Computed values

With transition-state theory on ωB97M-V//r2SCAN+rVV10, we obtain for the reaction AsH3 → AsH2* + H* (with the H going to the surface's O, opening one of the surface's Si-O bonds) on methylated amorphous SiO$_2$ with 2.8 Si-CH$_3$/nm² and 1.4 OH/nm² (model of SiOCH) (1.45 nm² cell, gas at 10 Pa) (remark: r2SCAN+rVV10 missed its lab check on sticking probabilities; a lower path may exist; one patch of a glass that a learned potential made; the slab may have a lower form; with estimated vibrations) a log10 of the rate constant of the reaction from the adsorbed state in s⁻¹ (250 °C) of -15.6.
Calculations on the reaction O-H* + HfCp(NMe2)3 → O-Hf(C5H5)(NMe2)2* + HNMe2 (HfCp(NMe2)3 = (cyclopentadienyl)tris(dimethylamido)hafnium) at a full inhibitor layer of hexanethiol (bound by HexSH + OH* → C6H13S* + H2O; 4.2 per nm²) on amorphous HfO2 with 6.7 OH per nm² (1.19 nm² cell, gas at 10 Pa) with transition-state theory on ωB97M-V//r2SCAN+rVV10 (remark: not checked against measurements; from a constrained structure, not a true saddle; one patch of a glass that a learned potential made; with estimated vibrations) yield a log10 of the rate constant of the reaction from the adsorbed state in s⁻¹ (250 °C) of -38.6.
With transition-state theory on optB88-vdW//r2SCAN+rVV10, we obtain for the reaction [C5H7O2]* + Ru(EtCp)2 → EtCp* + [C5H7O2]Ru(EtCp) (Ru(EtCp)2 = bis(ethylcyclopentadienyl)ruthenium) at a full inhibitor layer of acetylacetone (enol) (bound by Hacac + NH2* → C5H7O2* + NH3; 3.4 per nm²), less one molecule per cell, on amorphous Si$_3$N$_4$ with surface densities of 4.3 NH$_2$ and 4.3 NH per nm² (1.16 nm² cell, gas at 10 Pa) (remark: not checked against measurements; from a constrained structure, not a true saddle; its edge-sharing tetrahedra may be unusually reactive; one patch of a glass that a learned potential made; the slab has a lower form; with estimated vibrations) a log10 of the rate constant of the reaction from the adsorbed state in s⁻¹ (250 °C) of -48.4.
Calculations on the reaction O-H* + MoO2Cl2 → O-MoO2Cl* + HCl at a full inhibitor layer of ethanol (bound by EtOH + OH* → C2H5O* + H2O; 5.4 per nm²), less one molecule per cell, on OH-terminated amorphous Al$_2$O$_3$ (7.2 OH nm⁻²) (1.11 nm² cell, gas at 10 Pa) with transition-state theory on HSE06-D3(BJ)//r2SCAN+rVV10 (remark: not checked against measurements; one patch of a glass that a learned potential made; the slab has a lower form; with estimated vibrations) yield a log10 of the rate constant of the reaction from the adsorbed state in s⁻¹ (400 °C) of 9.9.